First-principles data

r2SCAN gives TlPb in R$\bar{3}$m, No. 166 a mass per unit volume of 11.18 g cm⁻³, an energy relative to the most stable decomposition products of 17 meV atom⁻¹, an E$_{coh}$ of 2.45 eV/atom and an electronic DOS g(E$_F$) of 0.44 per eV per atom.
HSE06 gives Dy$_2$TeS$_2$ in Immm, No. 71 a static dielectric constant κ of 13.3.
r2SCAN gives DyIr2Si2 in I4/mmm an electrical resistivity of a square nanowire 8 nm wide at 300 K (r2SCAN) of 22.0 uOhm cm.
HSE06 predicts that vanadium dioxide(M) has a calculated minimum direct band gap of 1.54 eV.
r2SCAN gives magnesium orthotellurate in R$\bar{3}$, No. 148 a r2SCAN-calculated ε$_{inf}$ of 3.12.
B3LYP gives Cd3ZnTe4 in I-42m an average volume per atom of 35.5 Å³ per atom.
r2SCAN gives TmMn$_6$Ge$_6$ in P6/mmm, No. 191 a mass per unit volume of 8.28 g cm⁻³, an energy relative to the most stable decomposition products of 11 meV atom⁻¹ and an electronic DOS g(E$_F$) of 0.24 per eV per atom.
optB86b-vdW gives BaGa in R$\bar{3}$m, No. 166 a mass per unit volume of 4.54 g cm⁻³, an energy relative to the most stable decomposition products of 44 meV atom⁻¹ and an electronic DOS g(E$_F$) of 0.44 per eV per atom.
r2SCAN predicts that MoAlSi in P3$_2$12, No. 153 has an electrical resistivity of a square nanowire 8 nm wide at 300 K (r2SCAN, with any SOC correction) of 37.4 uOhm cm, a Drude momentum relaxation time of electrons at 300 K in r2SCAN, with any spin-orbit coupling correction included of 11.5 fs, a ρ$_{ph}$(77 K) from Ziman's formula (r2SCAN, with any SOC correction) of 4.32 uOhm cm, a Drude plasma frequency from r2SCAN, SOC-corrected where applicable of 3.00 eV, a relative temperature coefficient of the electron-phonon resistivity, d(ln ρ)/dT, at 300 K of 0.404 % per K and a maximum-to-minimum directional resistivity ratio from r2SCAN with any spin-orbit coupling correction of 2.45.
r2SCAN predicts that a (001)-oriented Nb$_2$Co surface in I4/mcm, No. 140 (spin polarisation off) has a specific surface energy of 2.74 J m-2.
HSE06 predicts that hafnium carbodiimide in Pbcn, No. 60 has a calculated band gap of 3.85 eV.
Boltzmann transport with scattering in proportion to the density of states (r2SCAN's bands fitted to HSE06's, with spin-orbit coupling) predicts that CdI2-type SiS2 in P-3m1 (temperature: 600, bands: hse06, doping: 19) has an n-type Seebeck coefficient S (10¹⁹ cm⁻³, 600 K, DOS-proportional scattering) of -431 μV K⁻¹ and a p-type Seebeck coefficient S (10¹⁹ cm⁻³, 600 K, DOS-proportional scattering) of 511 μV K⁻¹.
Boltzmann equation in r2SCAN+rVV10, with Sn's mass set to 72.6 gives tin(IV) sulfate in C2/c, No. 15 (temperature: 300, mass of: Sn, mass: 72.6) a share of κ$_{lat}$ due to interband phonon tunnelling at 300 K (r2SCAN, Boltzmann equation, mass substitution on one element) of 16.22 %, a relative weight of four-phonon processes in the scattering of heat-conducting phonons at 300 K after changing the mass of one atomic species (r2SCAN Boltzmann transport) of 21.1 %, a κ-weighted median phonon MFP at 300 K with mass substitution on one element (Boltzmann transport, r2SCAN meta-GGA) of 10.4 nm, a BTE-calculated LTC along the a axis at 300 K using r2SCAN with one element assigned a different mass of 1.85 W/m-K, a b-axis lattice thermal conductivity at 300 K (BTE, r2SCAN) with the atomic mass of one element changed of 0.98 W/m-K and a lattice thermal conductivity along the c axis at 300 K (BTE, r2SCAN, one element's mass modified) of 3.31 W/m-K.
r2SCAN+rVV10 gives AgGaTeSe in Cc a G-modulus of 17 GPa and a Young's modulus of 46 GPa.
r2SCAN+U gives Cu$_3$Mo$_2$O$_8$(OH)$_2$ in P$\bar{1}$, No. 2 a mass per unit volume of 4.35 g cm⁻³ and an energy relative to the most stable decomposition products of -9 meV atom⁻¹. Measurements on Cu3Mo2O8(OH)2 (lindgrenite, P21/c) find a density of 4.26 g/cm³ (single crystal, measured specific gravity).
r2SCAN gives a (201)-oriented Y$_3$ZrN$_4$ surface in Cmmm, No. 65 a work function φ of 1.83 eV.
r2SCAN predicts that a (10$\bar{1}$0)-oriented α-zirconium surface has a specific surface energy of 1.82 J m-2. As measured, Zr (α (hcp), P63/mmc) has a mean surface energy of 1.9 J/m².
r2SCAN+rVV10 predicts that a (31$\bar{3}$)-oriented Rb$_4$Hf$_3$S$_{14}$ surface in C2/c, No. 15 has a specific surface energy of 0.34 J m-2.
r2SCAN predicts that the (113) surface of Pt8In2P in P4/mmm has a work function φ of 5.04 eV.
LDA gives a (021)-oriented ScSe$_5$ surface in Cmcm, No. 63 a specific surface energy of 0.30 J m-2.
QSGW predicts that In$_5$SnSb$_3$Te in P1, No. 1 has a minimum vertical gap E$_g$,dir in qsGW of 0.29 eV.
r2SCAN predicts that a (11$\bar{2}$)-oriented Pd$_4$AuB surface in C2/m, No. 12 has a specific surface energy of 1.55 J m-2.
r2SCAN predicts that the (221) surface of TiPt4Zn3 in Pmma has a specific surface energy of 1.73 J m-2.
DD-r2SCANH with spin-orbit coupling predicts that tetragonal NaGaTe2 in I4/mcm has a calculated band gap of 1.04 eV.
r2SCAN gives Ti$_2$NbAl$_5$ in P4/mmm, No. 123 a G-modulus of 91 GPa and a Young's modulus of 221 GPa.
r2SCAN+rVV10 gives a (22$\bar{1}$)-oriented CdZn$_2$O$_3$ surface in Cc, No. 9 (remark: may be polar) a specific surface energy of 1.50 J m-2.
r2SCAN with independent particles and HSE06's gap, at long wavelengths gives CuIn$_3$Se$_5$ in P1, No. 1 a static birefringence Δn (IPA) of 0.063 and a n(0) (IPA) of 2.78.
r2SCAN predicts that HfAu3 in Pmmn has a G-modulus of 53 GPa and a Young's modulus of 144 GPa.
an optimally tuned hybrid (PBE-based, with a spin-orbit correction) gives InAl(BO3)2 in R-3 a calculated difference between the minimum direct gap and the fundamental gap with the optimally tuned hybrid functional of 0.05 eV.
r2SCAN gives Na$_8$Si$_7$O$_{18}$ in R$\bar{3}$c, No. 167 a G-modulus of 70 GPa and a Young's modulus of 178 GPa.
r2SCAN gives a (001)-oriented TlICl$_4$ surface in I4/mcm, No. 140 an ionization potential of 7.23 eV.
r2SCAN+rVV10 predicts that Ti$_8$Al$_4$CN$_3$ in P$\bar{3}$m1, No. 164 has a G-modulus of 130 GPa and a Young's modulus of 308 GPa.